DFT results

We ran DD-PBE0 on r2SCAN geometries on an isolated Rh atom dissolved in sp²-bonded a-BN (charge -1, Fermi level at mid-gap, mean over cells' lowest sites) (remark: not checked against measurements; the glass is a bond-switching model; the glass settled further in some cells) and found that its insertion energy relative to an isolated Rh atom is -3.08 eV. When the point defect Os_W in tungsten carbide in P-6m2 (rich limits set by the pure elements or spontaneous vacancies, ignoring other compounds) is calculated with RPBE on r2SCAN geometries (remark: not checked against measurements), the Os impurity formation energy in the W-rich limit, referenced to bulk Os is 1.03 eV and the Os impurity formation energy in the C-rich limit, referenced to bulk Os is 0.62 eV. We ran optB86b-vdW on r2SCAN geometries on the point defect Ni_Al in purple plague in Fm-3m (remark: not checked against measurements) and found that its dissolution energy of Ni with elemental bulk Ni and Al as reference states is 1.11 eV. We ran optB86b-vdW on r2SCAN geometries on the point defect Zn_Al in Ru2Al3 in I4/mmm (the lowest of the inequivalent sites) (remark: not checked against measurements) and found that its dissolution energy of Zn with elemental bulk Zn and Al as reference states is 1.16 eV. When the point defect Sc_Si in niobium disilicide in P6_222 is calculated with optB86b-vdW on r2SCAN geometries (remark: not checked against measurements), the dissolution energy of Sc with elemental bulk Sc and Si as reference states is 1.16 eV. We ran r²SCAN on an added Ir atom in a-Si2N2O (charge +1, Fermi level at mid-gap, mean over cells' lowest sites) (remark: not checked against measurements; a learned potential made the glass; the guest binds to a flaw of the glass in some cells) and found that its E_sol (ref. bulk Ir) is 3.87 eV and its insertion energy relative to an isolated Ir atom is -3.23 eV. We ran optB86b-vdW on r2SCAN geometries on the point defect Re_i in titanium disilicide in Cmcm (remark: not checked against measurements) and found that its dissolution energy of Re, referenced to bulk Re is 2.73 eV. We ran PBEsol on r2SCAN geometries on interstitial Ti in a-SiCN:H with 21 at.% H (charge +3, Fermi level at mid-gap, mean over cells' lowest sites) (remark: not checked against measurements; the glass is a bond-switching model; the guest binds to a flaw of the glass in some cells; the glass settled further in some cells) and found that its E_sol (ref. bulk Ti) is 1.39 eV and its insertion energy relative to an isolated Ti atom is -4.43 eV. When the point defect Li_Pt in platinum dialuminide in Fm-3m (rich limits set by the pure elements or spontaneous vacancies, ignoring other compounds) is calculated with r²SCAN (remark: not checked against measurements), the Li impurity formation energy in the Pt-rich limit, referenced to bulk Li is 3.73 eV and the Li impurity formation energy in the Al-rich limit, referenced to bulk Li is 0.83 eV. We ran r²SCAN on an added Zn atom in a-Hf41Si11N48 (relaxed from the largest voids, mean over sites) (remark: not checked against measurements; a learned potential made the glass) and found that its E_sol (ref. bulk Zn) is 0.81 eV. We ran r²SCAN on Co on Rh's site in RhSi in Pnma (remark: not checked against measurements) and found that its dissolution energy of Co with elemental bulk Co and Rh as reference states is 1.02 eV. When the point defect Cd_Al in nickel monoaluminide in Pm-3m (rich limits set by the pure elements or spontaneous vacancies, ignoring other compounds) is calculated with PBEsol on r2SCAN geometries (remark: not checked against measurements), the Cd impurity formation energy in the Ni-rich limit, referenced to bulk Cd is 0.34 eV and the Cd impurity formation energy in the Al-rich limit, referenced to bulk Cd is 1.46 eV.